When wurtzite-type Al0.67Sc0.33N with gallium substituted on 8.33% of the cation sites ((0001) film at +1% biaxial strain, one quasi-random Al28Sc16Ga4N48 cell) is calculated with r2SCAN (remark: not checked against measurements), the piezoelectrically stiffened longitudinal sound velocity along the c axis is 8.38 km s⁻¹.

We ran LDA on wurtzite AlN with Mg on 8.33% of the cation sites and V on 4.17% of the cation sites (stress-free, one quasi-random Al42Mg4V2N48 cell) and found that its piezoelectrically stiffened longitudinal sound velocity along the c axis is 10.31 km s⁻¹.

When (Ca, Ti)-codoped w-AlN with Ca on 16.7% and Ti on 16.7% of cation sites ((0001) film at -1% biaxial strain, one quasi-random Al32Ca8Ti8N48 cell) is calculated with r2SCAN+rVV10 (remark: not checked against measurements), the piezoelectrically stiffened longitudinal sound velocity along the c axis is 9.09 km s⁻¹.

When wurtzite-type Al0.75Sc0.25N with gadolinium substituted on 2.08% of the cation sites (stress-free, one quasi-random Al35Sc12GdN48 cell) is calculated with HSE06, the piezoelectrically stiffened longitudinal sound velocity along the c axis is 9.10 km s⁻¹.

We ran LDA on wurtzite-type AlN with scandium substituted on 25% of the cation sites (stress-free, one quasi-random Al36Sc12N48 cell) and found that its piezoelectrically stiffened longitudinal sound velocity along the c axis is 9.11 km s⁻¹.

When wurtzite AlN with Sc on 25% of the cation sites ((0001) film at 0% biaxial strain, one quasi-random Al36Sc12N48 cell) is calculated with LDA (remark: not checked against measurements), the piezoelectrically stiffened longitudinal sound velocity along the c axis is 9.11 km s⁻¹.

When wurtzite GaN with Er on 25% of the cation sites (stress-free, one quasi-random Ga36Er12N48 cell) is calculated with PBEsol (remark: not checked against measurements), the piezoelectrically stiffened longitudinal sound velocity along the c axis is 6.04 km s⁻¹.

When (Zn, Ti)-codoped w-AlN with Zn on 12.5% and Ti on 12.5% of cation sites (stress-free, one quasi-random Al36Zn6Ti6N48 cell) is calculated with LDA, the piezoelectrically stiffened longitudinal sound velocity along the c axis is 9.22 km s⁻¹.

When Zr-substituted wurtzite AlN (cation-site fraction 6.25%) with compensating cation vacancies (cation-site fraction 2.08%) ((0001) film at +2% biaxial strain, one quasi-random Al44Zr3N48 cell) is calculated with PBEsol (remark: not checked against measurements), the piezoelectrically stiffened longitudinal sound velocity along the c axis is 9.38 km s⁻¹.

We ran r2SCAN on (Ca, Sn)-codoped w-GaN with Ca on 25% and Sn on 25% of cation sites (stress-free, one quasi-random Ga24Ca12Sn12N48 cell) (remark: not checked against measurements; the gap is narrow, which makes responses unsure) and found that its piezoelectrically stiffened longitudinal sound velocity along the c axis is 6.48 km s⁻¹.

When wurtzite AlN with B on 8.33% of the cation sites ((0001) film at +1% biaxial strain, one quasi-random Al44B4N48 cell) is calculated with PBEsol (remark: not checked against measurements), the piezoelectrically stiffened longitudinal sound velocity along the c axis is 10.72 km s⁻¹.

We ran PBEsol on wurtzite-type ZnO with magnesium substituted on 8.33% of the cation sites (stress-free, one quasi-random Zn44Mg4O48 cell) (remark: not checked against measurements) and found that its piezoelectrically stiffened longitudinal sound velocity along the c axis is 6.44 km s⁻¹.

When wurtzite GaN with Ti on 18.8% of the cation sites and compensating vacancies on 6.25% of the cation sites (stress-free, one quasi-random Ga36Ti9N48 cell) is calculated with HSE06 (remark: not checked against measurements), the piezoelectrically stiffened longitudinal sound velocity along the c axis is 7.56 km s⁻¹.

We ran r2SCAN on wurtzite-type Al0.83Sc0.17N with yttrium substituted on 4.17% of the cation sites (stress-free, one quasi-random Al38Sc8Y2N48 cell) and found that its piezoelectrically stiffened longitudinal sound velocity along the c axis is 9.52 km s⁻¹.

When AlN (wurtzite, compensated vacancies, cation sites 2.08% vacant, N sites 2.08% vacant) (stress-free, Al47N47 cell) is calculated with r2SCAN+rVV10, the piezoelectrically stiffened longitudinal sound velocity along the c axis is 10.76 km s⁻¹.

When wurtzite-type GaN with gadolinium substituted on 16.7% of the cation sites ((0001) film at +1% biaxial strain, one quasi-random Ga40Gd8N48 cell) is calculated with PBEsol (remark: not checked against measurements), the piezoelectrically stiffened longitudinal sound velocity along the c axis is 6.48 km s⁻¹.

When (B, Lu)-codoped w-AlN with B on 4.17% and Lu on 4.17% of cation sites (stress-free, one quasi-random Al44B2Lu2N48 cell) is calculated with r2SCAN+rVV10, the piezoelectrically stiffened longitudinal sound velocity along the c axis is 10.32 km s⁻¹.

When Si-substituted wurtzite AlN (cation-site fraction 6.25%) with compensating cation vacancies (cation-site fraction 2.08%) ((0001) film at -3% biaxial strain, one quasi-random Al44Si3N48 cell) is calculated with PBEsol (remark: not checked against measurements), the piezoelectrically stiffened longitudinal sound velocity along the c axis is 11.41 km s⁻¹.

We ran r2SCAN on (Mg, Hf)-codoped w-GaN with Mg on 16.7% and Hf on 16.7% of cation sites ((0001) film at -2% biaxial strain, one quasi-random Ga32Mg8Hf8N48 cell) (remark: not checked against measurements) and found that its piezoelectrically stiffened longitudinal sound velocity along the c axis is 6.87 km s⁻¹.

When (Mg, Ta)-codoped w-AlN with Mg on 33.3% and Ta on 16.7% of cation sites (stress-free, one quasi-random Al24Mg16Ta8N48 cell) is calculated with HSE06, the piezoelectrically stiffened longitudinal sound velocity along the c axis is 6.81 km s⁻¹.

When Hf-substituted wurtzite GaN (cation-site fraction 6.25%) with compensating cation vacancies (cation-site fraction 2.08%) (stress-free, one quasi-random Ga44Hf3N48 cell) is calculated with PBEsol (remark: not checked against measurements), the piezoelectrically stiffened longitudinal sound velocity along the c axis is 7.29 km s⁻¹.

When (Zn, Ta)-codoped w-AlN with Zn on 4.17% and Ta on 2.08% of cation sites (stress-free, one quasi-random Al45Zn2TaN48 cell) is calculated with PBEsol, the piezoelectrically stiffened longitudinal sound velocity along the c axis is 10.07 km s⁻¹.

We ran HSE06 on wurtzite-type AlN with erbium substituted on 50% of the cation sites (stress-free, one quasi-random Al24Er24N48 cell) and found that its piezoelectrically stiffened longitudinal sound velocity along the c axis is 5.75 km s⁻¹.

We ran r2SCAN on (Na, Al)-codoped w-ZnO with Na on 16.7% and Al on 16.7% of cation sites (stress-free, one quasi-random Zn32Na8Al8O48 cell) (remark: not checked against measurements) and found that its piezoelectrically stiffened longitudinal sound velocity along the c axis is 6.14 km s⁻¹.